{"formula": "La-Ce-Ir-Ga compound LaCeIr2Ga6", "sg": "Amm2, #38", "xc": "r²SCAN", "mean distance from Ce to its 16 nearest neighbours [Å]": 3.335}